Computed values

Task: estimate the r2SCAN result for BaLi₂GeSeS₃ [Cm].
Answer: energy above the convex hull 4 meV per atom, cohesion energy 3.98 eV per atom and density ρ 3.54 g/cm3